Computed values

[PBEsol] H₆Rb₂Sn (space group Fm3̄m): average electron effective mass = 0.39 m0
[r²SCAN] As₃CuGePb (space group P1): crystallographic density Dx = 6.402 g/cm³, average nearest-neighbor distance = 2.441 Å, lattice parameter along the a axis = 7.104 Å, unit-cell parameter b = 7.114 Å, unit-cell parameter c = 7.132 Å, mean interatomic distance between germanium and its 4 nearest neighbouring atoms = 2.477 Å
[HISS+SOC] YAlWS6 (space group P312): calculated band gap Eg = 0.75 eV
[PET-MAD-S 1.6 (machine-learned potential)] AgF₂Na (space group P2₁/m): formation enthalpy = -2.07 eV atom⁻¹
[PET-OMat-S+D3(BJ) (machine-learned potential)] SSe₇Sn₃Zr (space group P3m1): softest optical mode frequency at q = 0 (negative if unstable) = 16.99 cm⁻¹
[PBEsol] AlLa₂NSr (space group P4/mmm) (remark: without LO-TO splitting): highest-frequency Γ mode without LO–TO splitting = 289 cm⁻¹
[PBEsol] β-HfMo₂O₈ (space group C2/c), uniaxial strain ε = +3% along [100]: average volume per atom = 12.8 Å³ per atom
[r2SCAN+SOC] BaRh3B2 (space group P6/mmm), -1% biaxial strain in the (0001) plane: average volume per atom = 13.9 Å³ per atom
[PBEsol] GeN₂Sn (space group P6₃/mmc): softest optical mode frequency at q = 0 (negative if unstable) = -83.41 cm⁻¹
[HISS] Cs₂F₅Mo (space group P4/mmm) (remark: not the ground state): calculated band gap Eg = 4.55 eV
[PET-OMat-S (machine-learned potential)] GaHf₂P (space group Cmcm) (remark: without LO-TO splitting): highest-frequency Γ mode without LO–TO splitting = 389 cm⁻¹
[PBEsol] Br₄CaCs₂I₂Mg (space group I4/mmm) (remark: without LO-TO splitting): highest-frequency Γ mode without LO–TO splitting = 232 cm⁻¹
[HSE06] AsGa₂In₂N₃ (space group Pmm2): average volume per atom = 15.8 Å³ per atom
[HSE06] CsRbK2Cd4As4 (space group C2/m): formation enthalpy = -0.48 eV atom⁻¹
[HSE03] Ag₈Al (space group I4/mmm): average volume per atom = 17.4 Å³ per atom
[PBEsol] Cl₂HgMn (space group C2/m): longest center-to-vertex distance in the Mn coordination polyhedron = 2.496 Å